First-principles data

Calculations on Ga<sub>2</sub>In<sub>2</sub>CdZnSe<sub>4</sub>Te<sub>4</sub> (C2) with MS0 (remark: doubtful: it includes the strain energy of another functional's geometry) yield an alloy formation enthalpy from the C2 parent compounds CdInGaSe<sub>2</sub>Te<sub>2</sub> and ZnInGaSe<sub>2</sub>Te<sub>2</sub> of 3.670 meV atom⁻¹.